DFT results

DFT-r2SCAN predicts that an O atom (bonded to 2 In and 1 Zn; 3.86 Å from the defect) at an O vacancy (charge +2; the missing O was bonded to 1 In and 3 Zn; nearest metals Zn at 2.3 Å, Zn at 2.3 Å, Zn at 2.5 Å, In at 2.5 Å and Zn at 3.1 Å) in In-Zn-O in the amorphous phase (In:Zn at. ratio 1:3) (remark: not checked against measurements; a learned potential made the glass; includes a lasting rearrangement of the glass; without the cell's charged background, about 0.2 eV higher per unit of positive charge; with the core hole its sign may differ) has an initial-state O 1s core-level binding energy shift relative to the O average in the defect-free film of -0.10 eV and an initial-state ΔBE(O 1s) vs. the same atom without the defect of 0.08 eV.